Calculated properties

tetragonal Sr2AgZn [P4/mmm, #123], neutral silver vacancy (VAg), relative to the pure elements, supercell of 32 atoms by r²SCAN → defect formation energy 0.52 eV
triclinic HgSnS [P-1, #2], neutral sulfur self-interstitial (S_i), relative to the pure elements, supercell of 36 atoms by LDA (remark: doubtful: it includes the strain energy of another functional's geometry) → defect formation energy -0.81 eV
orthorhombic Zr3AlO [Cmcm, #63], neutral zirconium vacancy (VZr) (15-fold site), relative to the pure elements, supercell of 30 atoms by LDA (remark: doubtful: it includes the strain energy of another functional's geometry) → defect formation energy 2.94 eV
monoclinic ordered Na0.5Li0.5HS [C2, #5], neutral sulfur vacancy (VS), relative to the pure elements, supercell of 24 atoms by GGA-PBEsol → defect formation energy 2.25 eV
rhombohedral SrIrRh2Ga4 [R-3m, #166], neutral iridium on the gallium site (IrGa) (13-fold site), relative to the pure elements, supercell of 32 atoms by PET-OMat-S (machine-learned potential) → defect formation energy 1.70 eV
Hf2Zr2NbS10 [P3m1], neutral Hf vacancy (site 1 of 2), 45-atom cell, from the pure elements by PET-OMAD-S (machine-learned potential) (remark: doubtful: it includes the strain energy of another functional's geometry) → defect formation energy 6.97 eV
Hf2SnS4Se2 [Cm], neutral Hf vacancy (site 2 of 2), 27-atom cell, from the pure elements by r2SCAN+D3(BJ) → defect formation energy 7.18 eV
tetragonal Pt9Sn2Bi [P4/mmm, #123], neutral platinum vacancy (VPt) (site 3 of 4), relative to the pure elements, supercell of 24 atoms by HSE06 (remark: doubtful: it includes the strain energy of another functional's geometry) → defect formation energy 1.00 eV
JBW zeolite SiO2, neutral silicon vacancy (VSi) (site 2 of 2), supercell of 36 atoms, under silicon-rich conditions by HSE06 → defect formation energy 16.81 eV
orthorhombic AuCu5 [Cmmm, #65], neutral gold vacancy (VAu), supercell of 36 atoms, under gold-rich conditions by r2SCAN+SOC (remark: doubtful: it includes the strain energy of another functional's geometry) → defect formation energy 1.58 eV
rhombohedral MgY3Zn4 [R-3m, #166], neutral yttrium on the zinc site (YZn) (14-fold site), relative to the pure elements, supercell of 32 atoms by HSE06 (remark: doubtful: it includes the strain energy of another functional's geometry) → defect formation energy 2.13 eV
Y4PtGa3 [P1], neutral Ga vacancy (site 1 of 3), 32-atom cell, from the pure elements by SevenNet-l3i5 (machine-learned potential) → defect formation energy 1.80 eV